| Compound | Space group | System | Functional | Remark | E_ads per O atom (vs. ½ O2, negative = exothermic, ZPE excluded) [eV] |
|---|---|---|---|---|---|
| Pt | Fm-3m | free-standing 1.13 nm thick (111) film, 5 atomic layers, with 7.5 O atoms/nm² adsorbed in an ordered layer on the top face | RPBE on rescaled PBEsol geometries | not checked against measurements | -0.68 |